Q: What does r2SCAN give for an O atom (bonded to 3 In and 1 Ga; 3.44 Å from the defect) at an O vacancy holding one H (charge +1; as H on metal; the missing O was bonded to 1 In, 1 Ga and 1 Zn; nearest metals Zn at 2.0 Å, Ga at 2.0 Å, In at 2.5 Å, Ga at 2.7 Å and Ga at 3.1 Å) in a-InGaZnO4 (remark: not checked against measurements; a learned potential made the glass; without the cell's charged background, about 0.2 eV higher per unit of positive charge; with the core hole its sign may differ)?
A: The O 1s binding energy shift in the initial-state approximation, relative to the O mean in the pristine film is 0.28 eV and the initial-state contribution to the O 1s binding energy shift, referenced to the same atom with no defect present is 0.08 eV.

Q: What does r2SCAN give for an O atom (bonded to 1 In, 1 Ga and 1 Zn; 2.72 Å from the defect) at interstitial H (charge -1; as H on metal; nearest metals Ga at 1.7 Å, Zn at 1.8 Å, Ga at 2.2 Å, Ga at 2.6 Å and In at 3.5 Å) in amorphous phase of In-Ga-Zn-O with 1:3:6 cation stoichiometry (remark: not checked against measurements; a learned potential made the glass; usually not the lowest form at this charge; without the cell's charged background, about 0.2 eV higher per unit of positive charge; with the core hole its sign may differ)?
A: The O 1s binding energy shift in the initial-state approximation, relative to the O mean in the pristine film is -0.31 eV and the initial-state contribution to the O 1s binding energy shift, referenced to the same atom with no defect present is -0.07 eV.

Q: What does r2SCAN give for an O atom (bonded to 2 In and 1 Ga; 3.82 Å from the defect) at an O vacancy holding one H (charge -1; as H on metal; the missing O was bonded to 2 In and 1 Zn; nearest metals In at 1.6 Å, In at 2.1 Å, In at 2.2 Å, Zn at 2.6 Å and Zn at 3.1 Å) in amorphous phase of In-Ga-Zn-O with 3:1:1 cation stoichiometry (remark: not checked against measurements; a learned potential made the glass; it may ionize in a larger cell; metals trap two of the electrons, and in HSE06 such forms are almost never as stable as charge +1; without the cell's charged background, about 0.2 eV higher per unit of positive charge; with the core hole its sign may differ)?
A: The O 1s binding energy shift in the initial-state approximation, relative to the O mean in the pristine film is 0.26 eV and the initial-state contribution to the O 1s binding energy shift, referenced to the same atom with no defect present is 0.22 eV.

Q: What does r2SCAN give for an O atom (bonded to 2 In and 1 Ga; 2.95 Å from the defect) at an O vacancy holding two H (charge +2; as one H on metal and a hydroxyl; the missing O was bonded to 4 In; nearest metals In at 2.0 Å, In at 2.3 Å, In at 2.4 Å, In at 2.7 Å and In at 3.6 Å) in amorphous In-Ga-Zn oxide (In:Ga:Zn = 2:1:1) (remark: not checked against measurements; a learned potential made the glass; without the cell's charged background, about 0.2 eV higher per unit of positive charge; with the core hole its sign may differ)?
A: The O 1s binding energy shift in the initial-state approximation, relative to the O mean in the pristine film is -0.04 eV and the initial-state contribution to the O 1s binding energy shift, referenced to the same atom with no defect present is -0.03 eV.

Q: What does r2SCAN give for an O atom (bonded to 3 In; 2.72 Å from the defect) at an O vacancy holding one H (charge -1; as H on metal; the missing O was bonded to 3 In and 1 Ga; nearest metals In at 2.1 Å, Ga at 2.2 Å, In at 2.5 Å, In at 2.7 Å and In at 3.7 Å) in indium gallium oxide (amorphous, 3 In per 1 Ga) (remark: not checked against measurements; a learned potential made the glass; it may ionize in a larger cell; metals trap two of the electrons, and in HSE06 such forms are almost never as stable as charge +1; without the cell's charged background, about 0.2 eV higher per unit of positive charge; with the core hole its sign may differ)?
A: The O 1s binding energy shift in the initial-state approximation, relative to the O mean in the pristine film is 0.23 eV and the initial-state contribution to the O 1s binding energy shift, referenced to the same atom with no defect present is -0.08 eV.

Task: estimate the r2SCAN result for an O atom (bonded to 3 In and 1 Ga; 3.83 Å from the defect) at interstitial H (charge -1; as a hydroxyl; nearest metals In at 2.5 Å, In at 2.6 Å, In at 2.8 Å, In at 2.8 Å and Zn at 3.4 Å) in amorphous phase of In-Ga-Zn-O with 10:1:1 cation stoichiometry (remark: not checked against measurements; a learned potential made the glass; it may ionize in a larger cell; metals trap two of the electrons, and in HSE06 such forms are almost never as stable as charge +1; without the cell's charged background, about 0.2 eV higher per unit of positive charge; with the core hole its sign may differ).
Answer: O 1s binding energy shift in the initial-state approximation, relative to the O mean in the pristine film -0.26 eV and initial-state contribution to the O 1s binding energy shift, referenced to the same atom with no defect present -0.04 eV

Task: estimate the r2SCAN result for an O atom (bonded to 1 In and 3 Zn; 3.65 Å from the defect) at interstitial H (charge -1; as a hydroxyl; nearest metals Zn at 2.3 Å, In at 2.6 Å, In at 2.8 Å, Zn at 2.9 Å and In at 2.9 Å) in amorphous phase of In-Ga-Zn-O with 5:1:6 cation stoichiometry (remark: not checked against measurements; a learned potential made the glass; it may ionize in a larger cell; metals trap two of the electrons, and in HSE06 such forms are almost never as stable as charge +1; without the cell's charged background, about 0.2 eV higher per unit of positive charge; with the core hole its sign may differ).
Answer: O 1s binding energy shift in the initial-state approximation, relative to the O mean in the pristine film 0.26 eV and initial-state contribution to the O 1s binding energy shift, referenced to the same atom with no defect present 0.13 eV

Task: estimate the r2SCAN result for an O atom (bonded to 3 In and 1 Zn; 3.37 Å from the defect) at an O vacancy (charge +2; the missing O was bonded to 2 In, 1 Ga and 1 Zn; nearest metals Ga at 2.0 Å, In at 2.1 Å, In at 2.5 Å, Zn at 2.6 Å and Zn at 3.2 Å) in amorphous phase of In-Ga-Zn-O with 4:2:3 cation stoichiometry (remark: not checked against measurements; a learned potential made the glass; without the cell's charged background, about 0.2 eV higher per unit of positive charge; with the core hole its sign may differ).
Answer: O 1s binding energy shift in the initial-state approximation, relative to the O mean in the pristine film -0.22 eV and initial-state contribution to the O 1s binding energy shift, referenced to the same atom with no defect present 0.11 eV